- bare bixbyite In2O3(111), surface In atom (bonded to 5 O, and to F of the adsorbate; 0.9 Å below the adsorbate-free surface's top heavy atom; one of 2 alike) beside reacted SiF4 (split into F3Si (on O) and F (on In)), coverage 0.56 per nm²: HSE06 ΔSCF on r²SCAN+rVV10 geometries (remark: its lab check passed, but had no case like this; other products may be lower) In 3d5/2 CLS relative to the substrate component 0.31 eV